DFT results

Sr2C2S in Cmme, start: HSE06 by G₀W₀@HSE06 -> lowest direct HSE06+G0W0 bandgap 4.13 eV, difference between the lowest direct and fundamental band gaps (E_dir − E_g) from G₀W₀ on top of HSE06 0.00 eV
Ca3NH in P3m1 by r2SCAN -> computed band-gap energy 0.00 eV
manganese tribromide in P-1 by r2SCAN+rVV10 -> theoretical density 4.48 g/cm3, ΔE vs. competing phases -29 meV atom⁻¹, atomisation energy per atom 2.92 eV/atom
B3O4Cl in P2_1, no spin by r2SCAN+rVV10 -> E_form -2.30 eV/atom
Na-Sn-Bi compound Na4Sn5Bi3 in R3m by r2SCAN -> theoretical density 5.52 g/cm3, ΔE vs. competing phases 30 meV atom⁻¹, atomisation energy per atom 2.51 eV/atom, total DOS at the Fermi energy 0.13 per eV per atom
orthorhombic lithium vanadyl phosphate by r2SCAN+U -> theoretical density 3.35 g/cm3, ΔE vs. competing phases -37 meV atom⁻¹
Fe3Br5F in P31m by r2SCAN+U+rVV10 -> total magnetic moment per atom 0.00 Bohr magnetons per atom
double perovskite TaInSr2O6 by r2SCAN -> E_form -2.91 eV/atom
sodium aluminum telluride NaAlTe2 in Pna2_1 by HSE06 -> computed band-gap energy 3.21 eV
CrXeF6 in P2_1/c by r2SCAN+U+rVV10 -> theoretical density 3.79 g/cm3, ΔE vs. competing phases 3 meV atom⁻¹
Ta-W-Ni compound TaWNi in P4/nmm by PBE -> volume per atom 15.1 Å³ per atom
Rb2FeTiO4 in Fddd by r2SCAN+U -> volume per atom 20.0 Å³ per atom